{"compound": "BiTa3Te5", "space_group": "Cm", "method": "r2SCAN+D4", "incompressibility [GPa]": 38}
{"compound": "Al2BaC2(10-1)", "space_group": "P21/m", "method": "r2SCAN", "surface energy [J/m²]": 1.06}
{"compound": "Nb2WRe5N12", "space_group": "P321", "method": "r2SCAN", "D_calc [g/cm^3]": 10.76, "decomposition energy (negative if stable) [meV atom⁻¹]": -12, "cohesive energy per atom [eV/atom]": 6.21, "density of states at the Fermi energy [per eV per atom]": 0.32}
{"compound": "PdSn3V16O48", "space_group": "P2", "method": "r2SCAN", "D_calc [g/cm^3]": 3.43, "decomposition energy (negative if stable) [meV atom⁻¹]": 42, "cohesive energy per atom [eV/atom]": 5.55}
{"compound": "Ge2S3Sc5", "space_group": "I4/mmm", "method": "r2SCAN", "incompressibility [GPa]": 92}
{"compound": "Ca5Sn2", "space_group": "Cccm", "system": "neutral V_Ca defect", "method": "r2SCAN", "total magnetic moment change ΔM upon vacancy formation [μ_B]": 0.00}
{"compound": "La2O3(20-1)", "space_group": "C2/m", "method": "r2SCAN", "remark": "on (20−1), next to La and O", "r2SCAN H2(g) dissociative chemisorption barrier [eV]": 0.29, "activation barrier E_a for H2(ads) dissociation calculated with the r2SCAN functional [eV]": 0.38, "r2SCAN saddle-point energy for H2 dissociation [eV]": 0.29, "E_FS(H2 dissociation, adjacent fragments, r²SCAN) [eV]": 0.24}
{"compound": "Mo8NiP3", "space_group": "P1", "method": "r2SCAN", "D_calc [g/cm^3]": 9.02, "decomposition energy (negative if stable) [meV atom⁻¹]": 29, "cohesive energy per atom [eV/atom]": 5.34, "density of states at the Fermi energy [per eV per atom]": 0.61}
{"compound": "Mo2O3", "space_group": "Ia-3", "method": "r2SCAN+U", "net magnetization [μ_B/atom]": 0.00}
{"compound": "BaGeMg3N4", "space_group": "P-1", "method": "r2SCAN", "net magnetization [μ_B/atom]": 0.00}
{"compound": "Cu4ISn2", "space_group": "R-3m", "method": "r2SCAN+rVV10", "D_calc [g/cm^3]": 7.46, "decomposition energy (negative if stable) [meV atom⁻¹]": 189, "cohesive energy per atom [eV/atom]": 3.49, "density of states at the Fermi energy [per eV per atom]": 0.39}
{"compound": "Mo3Sb4Te3", "space_group": "Im-3m", "method": "r2SCAN+rVV10", "mean atomic volume [Å3/atom]": 22.5}
{"compound": "Al7LiN6O2", "space_group": "P2/m", "method": "r2SCAN", "weighted surface energy of the Wulff shape [J/m²]": 1.10, "dominant facet family's share of the equilibrium crystal shape (ECS) area [%]": 65, "Wulff shape flatness": 3.47, "elongation of the equilibrium crystal shape": 1.33, "5 nm particle formation energy [eV/atom]": -1.802}
{"compound": "ClLaMgO5SmY", "space_group": "P21/c", "method": "r2SCAN", "incompressibility [GPa]": 89}
{"compound": "BiRhHf15Ti7O48", "space_group": "Cmm2", "method": "r2SCANh", "computed bandgap [eV]": 1.75}
{"compound": "AgTe2Tm6", "space_group": "P-62m", "system": "face: (0 0 1)", "method": "r2SCAN", "weighted surface energy of the Wulff shape [J/m²]": 0.92, "dominant facet family's share of the equilibrium crystal shape (ECS) area [%]": 53, "Wulff shape flatness": 1, "elongation of the equilibrium crystal shape": 1.25, "equilibrium crystal shape (ECS) sphericity Ψ": 0.94, "5 nm particle formation energy [eV/atom]": -0.518}